* monoclinic (P21/c) HfO2 with Al on 9.38% of the cation sites and P on 9.38% of the cation sites, stress-free, one quasi-random Hf26Al3P3O64 cell: r2SCAN+rVV10 mean Bader charge of Al 2.60 e, mean Bader charge of Hf 2.72 e, mean Bader charge of P 3.87 e, mean Bader charge of O -1.41 e
* Li-Ta codoped zincblende AlN with 12.5% and 12.5% of the cations replaced, respectively, relaxed lattice parameters and positions (zero stress), one Al₃₆Li₆Ta₆N₄₈ SQS, no configurational averaging: r2SCAN+rVV10 mean Bader charge of Al 2.49 e, mean Bader charge of Ta 2.47 e, mean Bader charge of Li 0.87 e, mean Bader charge of N -2.28 e